Computed values

unsupported (111) nanosheet comprising 5 cationic layers of orthorhombic Pca21-HfO2, polar axis [001], 1 added O (peroxo) per side per 45 Å² cell by one-shot HSE06 on r²SCAN+rVV10 orbitals and geometries (remark: not checked against measurements; the k-mesh can miss a band edge) → bulk-based EA of the positively polarized surface 0.96 eV, electron affinity of the P− face measured from the bulk EC 3.47 eV
unsupported (010) nanosheet comprising 6 cationic layers of orthorhombic Pca21-ZrO2, polar axis: c, supercell: 2x1, adsorbates: none by HSE06 on r²SCAN+rVV10 geometries (remark: not checked against measurements; the k-mesh can miss a band edge) → electron affinity E_vac − EC (bulk EC, avg. of both faces) 3.57 eV
antipolar Pbca Hf0.5Zr0.5O2 (001) slab in vacuum (4 cation layers), Miller indices referred to a 10.0 × 5.2 × 5.1 Å cell, alternating Hf and Zr planes, clean surface by one-shot HSE06 on r²SCAN+rVV10 orbitals and geometries (remark: not checked against measurements; the k-mesh can miss a band edge) → electron affinity E_vac − EC (bulk EC, avg. of both faces) 2.39 eV
a free-standing (100) film of 6 cation layers cut from brookite (Pbca) TiO2, indexed on a 9.2 × 5.4 × 5.1 Å cell, with 1 × (O replaced by 2 F) on each face per 28 Å² cell by one-shot HSE06 on r²SCAN+rVV10 orbitals and geometries (remark: not checked against measurements; one-shot gaps come out too wide in this compound; the k-mesh can miss a band edge) → χ (mean of both faces) 5.16 eV, calculated energy band gap (counting any surface states) 4.3 eV